Calculated properties

Calculations on BaCaBiTaO6 (Cm) (on the lattice of BaSrBiTaO6) with DFT (r2SCAN) yield a lowest optical phonon at the zone centre (negative if imaginary) of -68.57 cm⁻¹.